Calculated properties

When gaseous ScCl3(OH2) (name: aquatrichloroscandium) is calculated with B2GP-PLYP-D3(BJ)//ωB97X-D3(BJ) (remark: not checked against measurements), the ionization energy without geometry relaxation is 11.14 eV, the adiabatic ionization energy (AIE) is 10.19 eV, the vertical EA is 0.48 eV, the adiabatic electron affinity Eea is 0.87 eV and the vertical electron detachment energy of the anion is 1.67 eV.
We ran a mean-field microkinetic model on r²SCAN+rVV10//rev-vdW-DF2 (worse than guessing on published processes) on thermal ALD of RuAl on Al-terminated RuAl(100) from Ru(EtCp)2, then Al(CH3)3 (doses: 10 Pa for 2 s then 100 Pa for 10 s, with 5 s purges) (remark: this model missed its lab check; depends on steps whose barriers are unknown; the model has no sink for the precursor's carbon, so any that stays limits growth; no growth of RuAl, with solid C favoured; that may be false, as this functional puts deposition too far uphill; not yet steady) and found that its net number of Al atoms deposited per unit area per cycle at 200 °C is 0.0069 atoms/nm² and its net number of Ru atoms deposited per unit area per cycle at 200 °C is 0.00 atoms/nm².